Simulation summary

According to ωB97M-V/SMD//B3LYP-D4 with no outer waters, aqueous-phase [Sc(C2H5O7P2)(OH)(H2O)3]− (distorted octahedral, singlet, ligand bound by 2 phosphoryl O, protonated at alcohol O and phosphoryl O; ligand, in any protonation state: 1-hydroxyethane-1,1-diphosphonate) has a lowest Wiberg bond order from Sc to the ligand's phosphoryl O of 0.51, a highest Wiberg bond order from Sc to the ligand's phosphoryl O of 0.56, a Wiberg bond order from Sc to hydroxide of 0.81, a lowest Wiberg bond order from Sc to water of 0.27 and a highest Wiberg bond order from Sc to water of 0.31.